Simulation summary

[r²SCAN] monoclinic Sr₃MoN₄ (C2/c, no. 15): average atomic basin volume of strontium from Bader analysis = 19.0 Å^3, average atomic basin volume of molybdenum from Bader analysis = 12.1 Å^3, average atomic basin volume of nitrogen from Bader analysis = 20.3 Å^3
[r²SCAN] YScCu3 (Cmcm): average atomic basin volume of yttrium from Bader analysis = 15.5 Å^3, average atomic basin volume of scandium from Bader analysis = 12.6 Å^3, average atomic basin volume of copper from Bader analysis = 20.6 Å^3
[r²SCAN] Sc3Pd4P4 (Immm): average atomic basin volume of scandium from Bader analysis = 10.9 Å^3, average atomic basin volume of palladium from Bader analysis = 16.9 Å^3, average atomic basin volume of phosphorus from Bader analysis = 18.2 Å^3
[r²SCAN] orthorhombic Ca₂CoRh₂ (Immm, no. 71): average atomic basin volume of calcium from Bader analysis = 13.9 Å^3, average atomic basin volume of cobalt from Bader analysis = 18.6 Å^3, average atomic basin volume of rhodium from Bader analysis = 26.1 Å^3
[r2SCAN+U] monoclinic LiFeP₂O₇ (C2, no. 5): average atomic basin volume of lithium from Bader analysis = 3.5 Å^3, average atomic basin volume of iron from Bader analysis = 7.5 Å^3, average atomic basin volume of phosphorus from Bader analysis = 2.7 Å^3, average atomic basin volume of oxygen from Bader analysis = 14.3 Å^3
[r²SCAN] B2 LaZn: average atomic basin volume of lanthanum from Bader analysis = 25.8 Å^3, average atomic basin volume of zinc from Bader analysis = 27.1 Å^3
[r2SCAN+rVV10] orthorhombic OsF₆: average atomic basin volume of osmium from Bader analysis = 9.4 Å^3, average atomic basin volume of fluorine from Bader analysis = 13.8 Å^3
[r²SCAN] rhombohedral Rh₁₀BP₄ (R3̄m, no. 166): average atomic basin volume of rhodium from Bader analysis = 15.0 Å^3, average atomic basin volume of boron from Bader analysis = 7.2 Å^3, average atomic basin volume of phosphorus from Bader analysis = 11.5 Å^3
[r²SCAN] tetragonal Zr₂Pd₉Te (P4/mmm, no. 123): average atomic basin volume of zirconium from Bader analysis = 12.3 Å^3, average atomic basin volume of palladium from Bader analysis = 16.7 Å^3, average atomic basin volume of tellurium from Bader analysis = 20.6 Å^3
[r²SCAN] monoclinic Ca₂Rh₂ZnSn₃ (Cm, no. 8): average atomic basin volume of calcium from Bader analysis = 14.1 Å^3, average atomic basin volume of rhodium from Bader analysis = 23.4 Å^3, average atomic basin volume of zinc from Bader analysis = 18.6 Å^3, average atomic basin volume of tin from Bader analysis = 25.9 Å^3
[r²SCAN] hexagonal SrPd₂ (P6₃/mmc, no. 194): average atomic basin volume of strontium from Bader analysis = 17.8 Å^3, average atomic basin volume of palladium from Bader analysis = 21.5 Å^3
[r2SCAN+U] KFe(CO3)2 (R-3): average atomic basin volume of potassium from Bader analysis = 19.2 Å^3, average atomic basin volume of iron from Bader analysis = 7.6 Å^3, average atomic basin volume of carbon from Bader analysis = 3.2 Å^3, average atomic basin volume of oxygen from Bader analysis = 14.7 Å^3
[r2SCAN+rVV10] CuPt-ordered InGaSb₂ (R3m, no. 160): average atomic basin volume of indium from Bader analysis = 26.6 Å^3, average atomic basin volume of gallium from Bader analysis = 21.7 Å^3, average atomic basin volume of antimony from Bader analysis = 38.9 Å^3
[r²SCAN] Pd2Au2In (C2/m): average atomic basin volume of palladium from Bader analysis = 16.3 Å^3, average atomic basin volume of gold from Bader analysis = 18.5 Å^3, average atomic basin volume of indium from Bader analysis = 14.7 Å^3
[r2SCAN+U] orthorhombic Rb₂FeGeF₆ (Immm, no. 71): average atomic basin volume of rubidium from Bader analysis = 24.0 Å^3, average atomic basin volume of iron from Bader analysis = 9.4 Å^3, average atomic basin volume of germanium from Bader analysis = 13.4 Å^3, average atomic basin volume of fluorine from Bader analysis = 14.7 Å^3
[r2SCAN+U] triclinic Na₂Co₅Mo₄O₁₆Cl₄ (P1̄, no. 2): average atomic basin volume of sodium from Bader analysis = 9.8 Å^3, average atomic basin volume of cobalt from Bader analysis = 9.5 Å^3, average atomic basin volume of molybdenum from Bader analysis = 10.9 Å^3, average atomic basin volume of oxygen from Bader analysis = 15.2 Å^3, average atomic basin volume of chlorine from Bader analysis = 30.3 Å^3
[r²SCAN] VNiPd2 (I4/mmm): average atomic basin volume of vanadium from Bader analysis = 9.8 Å^3, average atomic basin volume of nickel from Bader analysis = 11.9 Å^3, average atomic basin volume of palladium from Bader analysis = 15.8 Å^3
[r²SCAN] monoclinic CaB₆O₁₀ (P2₁/c, no. 14): average atomic basin volume of calcium from Bader analysis = 12.5 Å^3, average atomic basin volume of boron from Bader analysis = 1.4 Å^3, average atomic basin volume of oxygen from Bader analysis = 15.3 Å^3
[r²SCAN] rhombohedral NaLi₂AlF₆ (R3, no. 146): average atomic basin volume of sodium from Bader analysis = 7.6 Å^3, average atomic basin volume of lithium from Bader analysis = 3.0 Å^3, average atomic basin volume of aluminum from Bader analysis = 3.0 Å^3, average atomic basin volume of fluorine from Bader analysis = 14.3 Å^3
[r²SCAN] tetragonal Sr₂ZnGa (P4/mmm, no. 123): average atomic basin volume of strontium from Bader analysis = 21.5 Å^3, average atomic basin volume of zinc from Bader analysis = 35.7 Å^3, average atomic basin volume of gallium from Bader analysis = 38.3 Å^3
[r2SCAN+U] orthorhombic VSi₂O₆ (Pbca, no. 61): average atomic basin volume of vanadium from Bader analysis = 6.9 Å^3, average atomic basin volume of silicon from Bader analysis = 2.7 Å^3, average atomic basin volume of oxygen from Bader analysis = 14.8 Å^3
[r2SCAN+U] rhombohedral NiCr₃(SO₄)₆ (R3, no. 146): average atomic basin volume of nickel from Bader analysis = 8.6 Å^3, average atomic basin volume of chromium from Bader analysis = 7.4 Å^3, average atomic basin volume of sulfur from Bader analysis = 3.4 Å^3, average atomic basin volume of oxygen from Bader analysis = 14.8 Å^3
[r2SCAN+rVV10] C17H15ClO (P-1): average atomic basin volume of carbon from Bader analysis = 10.2 Å^3, average atomic basin volume of hydrogen from Bader analysis = 6.4 Å^3, average atomic basin volume of oxygen from Bader analysis = 17.8 Å^3, average atomic basin volume of chlorine from Bader analysis = 29.3 Å^3
[r2SCAN+rVV10] monoclinic LaGaSe₂ (C2, no. 5): average atomic basin volume of lanthanum from Bader analysis = 21.1 Å^3, average atomic basin volume of gallium from Bader analysis = 18.5 Å^3, average atomic basin volume of selenium from Bader analysis = 29.4 Å^3
[r2SCAN+U+rVV10] tetragonal Fr₃MnBr₅ (I4/mcm, no. 140): average atomic basin volume of francium from Bader analysis = 43.6 Å^3, average atomic basin volume of manganese from Bader analysis = 14.8 Å^3, average atomic basin volume of bromine from Bader analysis = 43.4 Å^3
[r²SCAN] trigonal LiLa₃B₂O₈ (P3̄m1, no. 164): average atomic basin volume of lithium from Bader analysis = 2.8 Å^3, average atomic basin volume of lanthanum from Bader analysis = 17.2 Å^3, average atomic basin volume of boron from Bader analysis = 1.2 Å^3, average atomic basin volume of oxygen from Bader analysis = 12.2 Å^3
[r²SCAN] orthorhombic Y₃Pt₃Si₂ (Pnma, no. 62): average atomic basin volume of yttrium from Bader analysis = 15.3 Å^3, average atomic basin volume of platinum from Bader analysis = 27.5 Å^3, average atomic basin volume of silicon from Bader analysis = 15.0 Å^3
[r²SCAN] monoclinic YPdF₇ (P2₁/c, no. 14): average atomic basin volume of yttrium from Bader analysis = 11.8 Å^3, average atomic basin volume of palladium from Bader analysis = 10.3 Å^3, average atomic basin volume of fluorine from Bader analysis = 14.0 Å^3
[r²SCAN] HgIr2S4 (Fd-3m): average atomic basin volume of mercury from Bader analysis = 25.3 Å^3, average atomic basin volume of iridium from Bader analysis = 16.1 Å^3, average atomic basin volume of sulfur from Bader analysis = 19.2 Å^3
[r²SCAN] Zr4MoIn3 (P4/mmm): average atomic basin volume of zirconium from Bader analysis = 17.5 Å^3, average atomic basin volume of molybdenum from Bader analysis = 22.4 Å^3, average atomic basin volume of indium from Bader analysis = 26.4 Å^3
[r²SCAN] tetragonal MnCo₂InC (P4/mmm, no. 123): average atomic basin volume of manganese from Bader analysis = 10.8 Å^3, average atomic basin volume of cobalt from Bader analysis = 11.5 Å^3, average atomic basin volume of indium from Bader analysis = 17.2 Å^3, average atomic basin volume of carbon from Bader analysis = 9.4 Å^3
[r²SCAN] hexagonal HfTi₃ (P6₃/mmc, no. 194): average atomic basin volume of hafnium from Bader analysis = 25.1 Å^3, average atomic basin volume of titanium from Bader analysis = 16.3 Å^3